Crystal	Symmetry	Theory	Volume [Å³ per atom]
K3TiF6	P-1	r2SCAN+U	16.9